First-principles data

Within DFT-PBEsol, an uncharged 180° domain wall in a CuInP2S6-type monolayer of CuInP2Se6 (at +2% biaxial strain, started between two rows of mobile ions, two walls per 2 cells) (remark: not checked against measurements; the wall may be at a saddle, and functionals differ widely) is found to have a domain-wall energy per unit length (negative when stripes are favoured) of -3.02 meV/Å and a max. polar off-centering between DWs divided by the monodomain value of 1.02.
a neutral 180° domain wall in monolayer SiS of the SnS type (wall initially placed between two atomic rows, two walls per 10-cell supercell) was studied in DFT-PBEsol (remark: not checked against measurements; the wall may be at a saddle, and functionals differ widely), where its domain-wall energy per unit length (negative when stripes are favoured) equals 193.18 meV/Å, its width of the domain wall from the steepest gradient between rows equals 4.4 angstrom and its max. polar off-centering between DWs divided by the monodomain value equals 1.01.
an uncharged 180° domain wall in a CuInP2S6-type monolayer of CuSbP2Se6 (started between two rows of mobile ions, two walls per 4 cells) was studied in r2SCAN+rVV10 (remark: not checked against measurements; the wall may be at a saddle, and functionals differ widely), where its domain-wall energy per unit length (negative when stripes are favoured) equals -1.43 meV/Å, its width of the domain wall from the steepest gradient between rows equals 6.0 angstrom and its max. polar off-centering between DWs divided by the monodomain value equals 0.97.